First-principles data

Task: estimate the r²SCAN on HSE06 geometries result for a Cr(Si) center in β-Si₃N₄ (P6₃/m, hexagonal) (charge -2, spin 2, about Cs symmetry, nucleus: N with 2 Si at 1.66 Å and 1 Cr at 1.96 Å, 1.96 Å from the atom with the most spin).
Answer: site spin magnetisation (Voronoi-cell integration) 0.067 electrons

Q: What does r²SCAN+rVV10 give for H₂O on α-cristobalite SiO₂(101) with 4.9 Cl/nm² (adsorbed without dissociation, 0.61/nm²)?
A: The minimum nonbonded O(ads)···Si(surf) distance is 3.06 Å and the largest adsorption-induced change in O-H bond length is 0.003 Å.

Task: estimate the RPBE//r²SCAN+rVV10 result for the etch step *Al + *NH2 + HF(g) + HF(g) → *Al-F + HF(g) + NH3(g) (HF turning NH2 into NH3, with a second HF as the proton's relay) on AlN(0001) with 75% of the top-layer Al atoms terminated by NH₂ and 25% by NH₃ (1.00 nm² supercell) (remark: not checked against measurements; the polar slab has an unscreened field).
Answer: coadsorption energy E_coads of both reactant molecules (negative = bound) -0.13 eV, reaction energy ΔEr (free reactants → free products) -1.94 eV and ΔE_rxn from isolated reactants to adsorbed products (before desorption) 0.68 eV

Task: estimate the r2SCAN meta-GGA result for a free-standing 0.45 nm thick (110) film of Mo (Im-3m) (2 atomic layers, 300 K, current along [1-1-1]) (remark: not checked against measurements).
Answer: ballistic-limit G/W 10.1 G₀/nm, ballistic conductance per unit cross-sectional area 1.75 ×10¹⁵ S/m², per-area ballistic conductance ratio (G/A)/(G/A)_bulk 1.46 and relative conductivity σ/σ_bulk (constant-τ approximation, same τ for both) 1.17

Task: estimate the LAK on r²SCAN geometries result for a Zn atom (bonded to 4 O; 3.48 Å from the defect) at an O vacancy (charge +2; the missing O was bonded to 1 Ga and 2 Zn; nearest metals Zn at 2.3 Å, Zn at 3.0 Å, Ga at 3.4 Å, Zn at 3.5 Å and Ga at 3.6 Å) in InGaZnO₄ (amorphous) (remark: such values missed their lab check; a learned potential made the glass; includes a lasting rearrangement of the glass).
Answer: C_Q(⁶⁷Zn) 23.2 MHz

Q: What does r²SCAN+rVV10 give for GaMe3 adsorbed on bare anatase TiO2(101) (adsorbed without dissociation, 0.86/nm²)?
A: The total Bader charge summed over the adsorbate atoms, net of nuclear charge is 0.02 e and the VL shift upon adsorption is 0.11 eV.

Q: What does dielectric-dependent range-separated hybrid r²SCAN give for a single Co atom adsorbed on a suspended 2H-WS₂ monolayer (remark: such values missed their lab check)?
A: The charge-state transition level (+/0) referenced to the VBM is 1.79 eV, the charge-state transition level (+/0) under the CBM is 1.14 eV, the (+1/0) charge transition level relative to the vacuum level is -4.64 eV, the charge-state transition level (0/-) referenced to the VBM is 2.31 eV, the charge-state transition level (0/-) under the CBM is 0.62 eV and the (0/-1) charge transition level relative to the vacuum level is -4.12 eV.

Q: What does PBE0-D3(BJ)/SMD//B3LYP-D4 give for the aqueous cleavage of the Si-H bond of Si-H on the dimer of a nine-atom cage cut from Si(100) and capped with H (a cluster model of silicon) by HF (3 additional explicit water molecules, 1 M etchant, direct pathway without adduct formation) (remark: this method missed its lab check; the change with temperature is unreliable)?
A: The log10 k (Eyring, per bond, k in s⁻¹, 80 °C, 1 M etchant) is -5.4.